DFT results

We ran r2SCAN on cubic TiCo₂Zn in Fm3̄m, no. 225 and found that its position of the reflectivity dip is 560 nm and its dip reflectivity R_dip is 50 %.

When orthorhombic ThReB₄ in Cmmm, no. 65 is calculated with r2SCAN, the position of the reflectivity dip is 570 nm and the dip reflectivity R_dip is 40 %.

When cubic MgTiCo₄ in F4̄3m, no. 216 is calculated with r2SCAN, the position of the reflectivity dip is 520 nm and the dip reflectivity R_dip is 55 %.

We ran r2SCAN on tetragonal PrAu₂Si₂ in I4/mmm, no. 139 and found that its position of the reflectivity dip is 550 nm and its dip reflectivity R_dip is 49 %.

We ran r2SCAN on orthorhombic Hf₆Ru₅Ir in Immm, no. 71 and found that its position of the reflectivity dip is 450 nm and its dip reflectivity R_dip is 44 %.

We ran r2SCAN on Ti2CrAu in P4/mmm and found that its position of the reflectivity dip is 620 nm and its dip reflectivity R_dip is 50 %.

When full-Heusler Ni₂HfSn in Fm3̄m, no. 225 is calculated with r2SCAN, the position of the reflectivity dip is 630 nm and the dip reflectivity R_dip is 42 %.

When hexagonal Mg₂ZrZn₆ in P6/mmm, no. 191 is calculated with r2SCAN, the position of the reflectivity dip is 460 nm and the dip reflectivity R_dip is 57 %.

When tetragonal CaZrIr in P4/nmm, no. 129 is calculated with r2SCAN, the position of the reflectivity dip is 440 nm and the dip reflectivity R_dip is 30 %.

When Rh3Pb2S2 in R-3m is calculated with r2SCAN, the position of the reflectivity dip is 540 nm and the dip reflectivity R_dip is 43 %.

When tetragonal Sr₂Cu₄ZnGe₃ in P4̄m2, no. 115 is calculated with r2SCAN, the position of the reflectivity dip is 410 nm and the dip reflectivity R_dip is 34 %.

We ran r2SCAN on tetragonal La₂CoRuSi₂ in P4̄m2, no. 115 and found that its position of the reflectivity dip is 420 nm and its dip reflectivity R_dip is 42 %.

We ran r2SCAN on tetragonal Sc₅AuGa₂ in I4/mcm, no. 140 and found that its position of the reflectivity dip is 420 nm and its dip reflectivity R_dip is 35 %.

We ran r2SCAN on Sr2CuH6 in I4/mmm and found that its position of the reflectivity dip is 510 nm and its dip reflectivity R_dip is 8 %.

We ran r2SCAN on cubic ScCoPtAl in F4̄3m, no. 216 and found that its position of the reflectivity dip is 580 nm and its dip reflectivity R_dip is 46 %.

We ran r2SCAN on BaMgIn6 in P4/mmm and found that its position of the reflectivity dip is 490 nm and its dip reflectivity R_dip is 64 %.

When tetragonal Sc₂IrGe₂ in P4/mbm, no. 127 is calculated with r2SCAN, the position of the reflectivity dip is 510 nm and the dip reflectivity R_dip is 41 %.

We ran r²SCAN+rVV10 on tetragonal BaZnAs₂ in I4/mmm, no. 139 and found that its position of the reflectivity dip is 630 nm and its dip reflectivity R_dip is 20 %.

When YCuGa in P-6m2 is calculated with r2SCAN, the position of the reflectivity dip is 410 nm and the dip reflectivity R_dip is 29 %.

We ran r2SCAN on La2Pd3PtAl2 in P3m1 and found that its position of the reflectivity dip is 520 nm and its dip reflectivity R_dip is 34 %.

When SrCu4F12 in Im-3 is calculated with r2SCAN, the position of the reflectivity dip is 650 nm and the dip reflectivity R_dip is 20 %.

We ran r2SCAN on tetragonal Ru₄ZnSi₃ in P4/mmm, no. 123 and found that its position of the reflectivity dip is 700 nm and its dip reflectivity R_dip is 24 %.

We ran r²SCAN+rVV10 on tetragonal Ba₂Pd₄BiSb₃ in P4̄m2, no. 115 and found that its position of the reflectivity dip is 480 nm and its dip reflectivity R_dip is 22 %.

When trigonal Sr₃Rh₂Pd₂As₄ in P3̄m1, no. 164 is calculated with r2SCAN, the position of the reflectivity dip is 710 nm and the dip reflectivity R_dip is 35 %.